First-principles data

Cu5Au5Sn2 (space group P2); DFT (PBEsol); volume 15.5 Å³ per atom